We ran PBEsol + dilute-defect thermodynamics on Al on the Sc site (Al_Sc) in cubic Al2Sc (#227) (remark: not checked against measurements) and found that its low-temperature effective formation energy at exact stoichiometry is 1.43 eV.

When the vacancy–H complex (V_N–H_i) in gallium nitride (in its lowest form at each charge) is calculated with DD-r2SCAN (remark: not checked against measurements), the algebraically smallest eigenvalue of P_ij, the elastic dipole tensor, in the 0 charge state (positive if the crystal expands) is -3.4 eV, the P_2 (q = 0), elastic dipole tensor eigenvalue with P_1 ≤ P_2 ≤ P_3 (positive for expansion) is 0.1 eV and the maximum eigenvalue of the elastic dipole tensor P_ij for q = 0 (positive = expansive) is 10.2 eV.

When the Ca2TiO4 member of the Ruddlesden-Popper homologous series (stress-free) is calculated with DFT-PBEsol (remark: not checked against measurements), the energy relative to 1 perovskite CaTiO3 + 1 rock-salt CaO is 122.6 meV per formula unit.

We ran RPBE//rev-vdW-DF2 on CH3N* → CH3* + N* on Si-terminated TiSi(210) (b < c < a) (remark: not checked against measurements) and found that its reaction energy for separately adsorbed reactants and products is 0.31 eV.

We ran r2SCAN with half a core hole on an O atom (neighbours In at 2.10 Å (which has 5 O), In at 2.12 Å (6 O), In at 2.12 Å (5 O); 2.23 Å from the defect) at an O vacancy (charge +2; the missing O was bonded to 3 In; nearest metals In at 2.2 Å, In at 2.2 Å, In at 2.7 Å, In at 3.4 Å and In at 3.6 Å) in amorphous In-Ga-Zn oxide (In:Ga:Zn = 3:1:1) (1 eV broadening, energy scale calibrated to ZnO's measured peak) (remark: such values missed their lab check; a learned potential made the glass; includes a lasting rearrangement of the glass) and found that its leading-edge position of the O K-edge XAS at σ_abs = 0.25 Mb is 531.31 eV, its intensity-weighted mean energy of the O K-edge absorption (528–548 eV) is 538.14 eV, its photon energy of the 1st of 3 absorption maxima at the oxygen K edge is 533.3 eV, its energy position of oxygen K-edge XANES peak 2 of 3 is 536.2 eV and its position of the 3rd of 3 oxygen K-edge X-ray absorption peaks is 539.7 eV.

We ran DFT-r2SCAN on an additional H atom in a-Ti35Si22N43 (in one cell, at the most stable site, with nearby atoms Ti 1.89, Ti 1.89, N 2.61 Å away) (remark: a learned potential made the glass) and found that its Bader charge on H is -0.58 e, its partial atomic volume Ω_H (rough estimate) is 0.4 Å³ and its max. host atom displacement (Ti moves most) is 0.27 Å.

We ran optB88-vdW//rev-vdW-DF2 on the reaction H2O* + O* → 2 OH* on Si-terminated tetragonal WSi2(112) (remark: not checked against measurements; the surface itself rearranges) and found that its reaction energy for separately adsorbed reactants and products is -1.42 eV.

We ran DFT-PBEsol on antipolar o-ZrO2 (Pbca) with Ce substituted at 6.25% of the cation sites (clamped to the polar phase's (001) plane at -2% biaxial strain, in its own lowest orientation, one quasi-random Zr30Ce2O64 cell) (remark: not checked against measurements) and found that its relative energy (polar Pca2_1 film = 0) is -35.2 meV per formula unit.

We ran r2SCAN+rVV10 on pristine InP(110) after adsorption of 4.1 HBr/nm² (1.47 nm² cell) (remark: this method missed its lab check on level shifts) and found that its VBM of the upper half of the slab vs. vacuum is -6.53 eV and its local LUMO energy in the slab's upper half (vacuum level as zero) is -4.95 eV.

When HBr on the clean bixbyite In2O3(111) surface (coverage 0.56 per nm², intact) is calculated with r2SCAN+rVV10 (remark: at best metastable, as a reacted form is lower in r2SCAN+rVV10), the E_def,surf is 0.01 eV, the adsorbate deformation energy is 0.00 eV, the interaction term of the adsorption energy, with adsorbate and surface in their deformed geometries is -0.50 eV, the non-local van der Waals contribution to the adsorption energy is -0.17 eV, the change in zero-point energy upon adsorption is 0.04 eV and the largest harmonic wavenumber of the adsorbed species is 2562 cm-1.

When a free-standing 3.05 nm thick (110) film of Ag (Fm-3m) (21 atomic layers, 300 K, current along [1-10]) is calculated with PBEsol on rescaled r2SCAN geometries (remark: not checked against measurements), the ballistic electrical conductance per unit width with a rigid -0.2 eV shift of the Fermi level is 34.8 G₀/nm, the ballistic electrical conductance per unit width with a rigid -0.1 eV shift of the Fermi level is 35.5 G₀/nm, the ballistic electrical conductance per unit width with a rigid +0.1 eV shift of the Fermi level is 36.7 G₀/nm and the ballistic electrical conductance per unit width with a rigid +0.2 eV shift of the Fermi level is 37.2 G₀/nm.

When MoF6 adsorbed on a full inhibitor layer of aniline (bound by aniline → C6H6N* + ½ H2; 4.5 per nm²) on bare TiN(100) (1.78 nm² cell) is calculated with transition-state theory on optB88-vdW//r2SCAN+rVV10 (remark: not checked against measurements; it binds more strongly between the inhibitors; the adsorbed precursor is ionized, so this holds only at about one per cell; with estimated vibrations), the Arrhenius E_a for molecular desorption at 400 °C is 0.96 eV, the log10 of the rate constant for non-dissociative desorption in s⁻¹ at 250 °C is 6.0, the log10 of the rate constant for non-dissociative desorption in s⁻¹ at 400 °C is 8.1 and the log10 of the rate constant for non-dissociative desorption in s⁻¹ at 550 °C is 9.4.

We ran CCSD(T)//PBE0-D3(BJ) on the gas-phase reaction Cd(NH2)2 → Cd(NH2) + NH2 (remark: not checked against measurements) and found that its bond-breaking enthalpy at 298 K is 289.7 kJ/mol.

We ran r2SCAN+rVV10 on epitaxial Ag strained to the in-plane lattice of Rh(100) and found that its in-plane biaxial strain relative to the film's own bulk fcc (100) (positive = tensile) is -7.1 %.

When interstitial Co in HfO2 (Pca21) (in the lowest form on its migration path) is calculated with DFT-PBEsol (remark: not checked against measurements), the relaxation volume in charge state +3 with the Fermi level at the valence band maximum is 14.1 Å³ and the relaxation volume ΔV_rel of the +3 charge state, Fermi energy at the conduction band edge is 19.6 Å³.

We ran r2SCAN+rVV10 on SiH4 on the pristine TiO2-terminated (001) surface of tetragonal SrTiO3 (coverage 0.83 per nm², intact) (remark: the real surface's reconstruction is left out) and found that its net charge of the adsorbed species by Bader partitioning is 0.26 e and its VL shift upon adsorption is 0.30 eV.

We ran B2GP-PLYP-D3(BJ)//ωB97X-D3(BJ) on the gas-phase ion-pair formation e⁻ + BOCl2 → BOCl⁺ + Cl⁻ + e⁻ (remark: not checked against measurements) and found that its thermodynamic threshold (T = 0 K) is 9.89 eV.

When the Si–vacancy complex (Si_Al–V_Al) in aluminum arsenide (in the lowest form on its migration path) is calculated with DFT-HSE06 (remark: not checked against measurements), the lowest eigenvalue of the elastic dipole tensor in charge state -2, with the Fermi level at the VBM (positive for lattice expansion) is -8.2 eV, the P_2 (principal elastic dipole components ordered P_1 ≤ P_2 ≤ P_3, positive = expansive), q = -2, E_F = E_VBM is -7.6 eV and the P_1 in the -2 charge state for E_F = E_v (elastic dipole principal values ordered P_1 ≥ P_2 ≥ P_3, positive for dilatation of the crystal) is -6.8 eV.

When O interstitial in amorphous InGaZnO4 (at a site where it rests at charge 0 as a peroxide ion, with O bonded to Zn at 1.97 Å, Zn at 2.02 Å, In at 2.52 Å, and O bonded to Ga at 1.92 Å, In at 2.23 Å) is calculated with DFT-HSE06 (remark: a learned potential made the glass; not checked against measurements, and a related check on crystals missed; a single hole may be bound too weakly; one site in one model; a lower form of another sort isn't counted), the effective electron–electron correlation energy U is -0.97 eV.

We ran rev-vdW-DF2//r2SCAN+rVV10 on CHF3 adsorbed at the a-Al2O3 surface with an F density of 7.2 per nm² (coverage 0.90 per nm², intact) (remark: not checked against measurements; one small patch, and a learned potential made the glass; the surface is metastable, as it has a lower form) and found that its E_ads (negative for stable adsorption) is -0.61 eV.

When Pt(MeCp)Me3 adsorbed on bare Mo(110) (coverage 0.89 per nm², intact) is calculated with r2SCAN+rVV10 (remark: partly dissociated, with a bond stretched by over 18%), the E_def,surf is 0.53 eV, the adsorbate deformation energy is 5.61 eV, the interaction term of the adsorption energy, with adsorbate and surface in their deformed geometries is -10.15 eV and the non-local van der Waals contribution to the adsorption energy is -1.10 eV.

We ran DFT-r2SCAN on Ga on Cu's site at the top of the slip by 1/6[11-2] on (111) in cubic copper (#225) (remark: not checked against measurements) and found that its ΔE_seg (site adjacent to the fault plane, nearest position, negative = segregation favored) is -0.051 eV and its change in fault energy per 1% of sites, estimated for a dilute random solid solution is -2.9 mJ/m².

When a Ga atom (bonded to 5 O at 1.90 to 2.14 Å) in amorphous In-Ga-Zn oxide (In:Ga:Zn = 3:1:2) (defect-free, quenched sample 5) is calculated with DFT-r2SCAN (remark: such values missed their lab check; a learned potential made the glass), the ⁷¹Ga QCC (C_Q) is 32.7 MHz and the EFG asymmetry parameter η is 0.18.

We ran ωB97X-D3(BJ) on the product complex of the gas-phase protolysis NbF5 + HCl → NbClF4 + HF (singlet) and found that its S − S(separated reactants) at 298 K and 1 bar is -119.5 J/(mol K) and its net Hirshfeld charge on the first reactant moiety is -0.01 e.

When Mg-doped rutile TiO2 with 1 Mg replacing Ti and 1 O vacancy per 8 formula units (lowest arrangement found, (110) film at +2% biaxial strain, space group P1, the ideal rutile cell's axes a ≤ b) is calculated with PBEsol on r2SCAN+rVV10 geometries (remark: not checked against measurements; for one orientation of the dopants), the avg. Mg Born effective charge (BEC, aa component) is 2.32 e, the avg. Mg Born effective charge (BEC, bb component) is 2.36 e, the mean magnesium Born dynamical charge along c is 2.40 e, the avg. Ti Born effective charge (BEC, aa component) is 5.23 e, the avg. Ti Born effective charge (BEC, bb component) is 5.44 e and the mean titanium Born dynamical charge along c is 6.24 e.

When the gas-phase dissociation TiF4(py)⁺ (in loosely held pieces) → TiF3(py)⁺ + F (py: pyridine) is calculated with ωB97M-V//ωB97X-D3(BJ) (remark: not checked against measurements), the dissociation energy D_0 is 2.16 eV.

When Er on Si's site in β-Si3N4 (P63/m) (charge -1, no free-carrier scattering, 1e20 defects/cm³) is calculated with PBEsol (partly with r2SCAN force constants) + T-matrix and Boltzmann transport (remark: the same calculation in r2SCAN missed its lab check on dopants that give free carriers; the defect's scattering is probably a little low; this method makes the pure crystal's conductivity far too high), the lattice thermal conductivity perpendicular to the c axis at 300 K is 32.0 W/(m K) and the κ_L ∥ c at 300 K is 61.4 W/(m K).

We ran one-shot HSE06 on r2SCAN+rVV10 orbitals and geometries on a free-standing (101) slab of monoclinic (P21/c) Hf0.5Zr0.5O2 with 12 cation layers (Hf and Zr in alternate planes, bare) (remark: this method missed its lab check; the k-mesh can miss a band edge) and found that its IP (bulk VBM, average of both sides) is 6.92 eV.

When the reaction cyclo[C(C(C)(CH3))CHCHC(CH2)CHCH]* + O* → cyclo[C(C(C)(CH3))CHCHC(CH)CHCH]* + OH* on Ru(10-11) is calculated with rev-vdW-DF2 (remark: not checked against measurements), the reaction energy for separately adsorbed reactants and products is 0.51 eV.

When H2O2 on the fluorinated β-Ga2O3(010) surface carrying 2.9 terminal and 8.7 bridging F atoms per nm² (coverage 0.73 per nm², intact) is calculated with ωB97M-V//r2SCAN+rVV10 (remark: not checked against measurements; the surface is metastable, as it has a lower form; a bond of the surface opens), the E_ads (negative for stable adsorption) is -1.46 eV.

When Y-substituted ZrO2 in the tetragonal P42/nmc structure (12.5% of cation sites, filled layer by layer in adjacent planes normal to the polar phase's c axis) with charge-balancing vacancies on 3.12% of the O sublattice (stress-free, Zr28Y4O62 cell) is calculated with r2SCAN+rVV10 (remark: the tetragonal cell is distorted, and is tetragonal only on average; the cell is held, and may deform if free; the atoms moved further after the cell was relaxed, which leaves some stress), the orientationally averaged ε_∞ is 4.93.

When NiSi (Pmmn) (with the a axis shorter than b) is calculated with DFT-HSE06 (remark: not checked against measurements), the A_FS (sum of spin-up and spin-down) is 22.6 Å⁻², the average Fermi velocity is 8.81 ×10⁵ m/s and the electronic density of states at the Fermi energy, N(E_F) is 0.198 states/(eV atom).